DFT results

compound, case, method, remark, ΔE_ads of the pre-reaction complex (negative when bound) [eV], energy of reaction ΔE_r (reactants and products both separated) [eV], overall reaction energy at the most favourable site found (isolated reactants → isolated products) [eV], "energy change on going from infinitely separated reactants to surface-bound products, before any desorb [eV]", desorption energy of the gas-phase product [eV]
"NH2/H-terminated GaN(10-10) (one NH2 per surface Ga, one H per surface N)", "reaction N-Ga(NMe2)2* + NH3 → N-Ga(NH2)(NMe2)* + HNMe2 (co-reactant's ligand exchange; following N-H* + Ga(NMe2)3 → N-Ga(NMe2)2* + HNMe2; the grafted Ga is bonded to one NH and one NH2 of the surface), 0.99 nm² cell", r2SCAN+rVV10, not checked against measurements, -0.69, 0.82, -0.03, -0.22, 1.04